First-principles data

An ordered alloy with Si on 1 of 8 N sites in AlN [P6_3mc] (wurtzite-type, uncharged Al8N7Si cell in space group P3m1, [0001] tensile loading with all other stresses relaxed to zero) was studied in r2SCAN (remark: run without spin, though a magnetic state lies lower at the highest stress), where its distance between the Al-N neighbours that the load stretches most (at 10% tensile strain) equals 2.256 Å, its distance between the Al-N neighbours that the load stretches most (at 10.4% tensile strain) equals 2.320 Å, its distance between the Al-N neighbours that the load stretches most (at 10.7% tensile strain) equals 2.388 Å and its distance between the Al-N neighbours that the load stretches most (at 11% tensile strain) equals 2.473 Å.